CrRuFe2 [P4/mmm], +0.8% [110] uniaxial strain / BEEF-vdW (remark: doubtful) / electronic DOS in a window of about ±0.2 eV centered on the Fermi energy 1.208 states/eV per atom / mean Fermi velocity ⟨v_F⟩ 3.054 10⁵ m/s / spin polarization near E_F -24.07 % / maximum site-projected spin moment 2.167 μ_B / strain energy 0.600 meV atom⁻¹ / uniaxial stress (tension positive) 1.932 GPa
Ca2MoRuO6 [C2/m] / mBEEF / electronic DOS in a window of about ±0.2 eV centered on the Fermi energy 0.510 states/eV per atom
Hf3Fe [Cmcm], (001) biaxial strain, ε = +3% / r²SCAN / electronic DOS in a window of about ±0.2 eV centered on the Fermi energy 1.125 states/eV per atom / strain energy 17.91 meV atom⁻¹ / mean biaxial stress (tension positive) 4.930 GPa
IrPt4Al5 [P4/mmm], same cell size and shape as IrCo4Al5 / LDA / electronic DOS in a window of about ±0.2 eV centered on the Fermi energy 0.318 states/eV per atom
Ir2Co3Rh [Pmm2] / WC / electronic DOS in a window of about ±0.2 eV centered on the Fermi energy 1.341 states/eV per atom / spin polarization near E_F -21.00 % / maximum site-projected spin moment 1.714 μ_B
VMn2 [I4/mmm] / TPSS / electronic DOS in a window of about ±0.2 eV centered on the Fermi energy 1.147 states/eV per atom / mean Fermi velocity ⟨v_F⟩ 3.144 10⁵ m/s
MoAl5 [R32] / WC / electronic DOS in a window of about ±0.2 eV centered on the Fermi energy 0.271 states/eV per atom
Hf3NiP [Cmcm] / HSE / electronic DOS in a window of about ±0.2 eV centered on the Fermi energy 0.301 states/eV per atom